First-principles data

crystal, space group, system, method, remark, result
Ti₂GeN, P6₃/mmc, -, r2SCAN, -, superconducting temperature at other mu star (0.10) 2.4 K; superconducting temperature at other mu star (0.16) 0.58 K
Ba3Ga2O6, I4/mmm, -, r2SCAN, -, static permittivity 18.3
pyrite-type SnO2, Pa-3, electrons, HSE06 + SOC, -, Seebeck coefficient at 600 K (doping 1e+18 per cm³) -373 μV/K; Seebeck coefficient at 600 K (doping 1e+19 per cm³) -186 μV/K; Seebeck coefficient at 600 K (doping 1e+20 per cm³) -57 μV/K
tetragonal TlSe, I4/mcm, conduction electrons, r2SCAN + SOC, "The undoped crystal's own electrons and holes change the coefficient by 10 μV/K or more up to 10¹⁸ per cm³ at 300 K, up to 10¹⁹ at 600 K and up to 10²⁰ at 900 K, and the second set's often at heavier doping and lower temperature too. Those values hang on the gap, and on giving electrons and holes the same relaxation time. r2SCAN usually makes a gap too narrow. HSE06 gives these bands a gap of 0.44 eV", Seebeck coefficient at 900 K (doping 1e+18 per cm³) -111 μV/K; Seebeck coefficient at 900 K (doping 1e+19 per cm³) -144 μV/K; Seebeck coefficient at 900 K (doping 1e+20 per cm³) -194 μV/K; Seebeck coefficient at 900 K (doping 1e+21 per cm³) -88 μV/K
Cu₂MnGeS₄, Pmn2₁, -, r2SCAN, -, "rms displacement at 298 K (Ge, a) 0.090 Å; rms displacement at 298 K (Ge, b) 0.089 Å; rms displacement at 298 K (Ge, c) 0.087 Å; rms displacement at 298 K (S, a) 0.098 Å; rms displacement at 298 K (S, b) 0.098 Å; rms displacement at 298 K (S, c) 0.094 Å"
monoclinic wolframite-type CuWO₄, P2/c, -, PBEsol+U, -, static permittivity 16.9
ordered ZrSb₀.₅P₀.₅, P6₃/mmc, -, PBEsol + SOC, -, phonon energy below which half of the resistivity at 77 K lies 18 meV
LaY₃S₆, P2₁/m, conduction electrons, HSE06 + SOC, -, Seebeck coefficient at 300 K (doping 1e+18 per cm³) -453 μV/K; Seebeck coefficient at 300 K (doping 1e+19 per cm³) -259 μV/K; Seebeck coefficient at 300 K (doping 1e+20 per cm³) -96 μV/K; Seebeck coefficient at 300 K (doping 1e+21 per cm³) -19 μV/K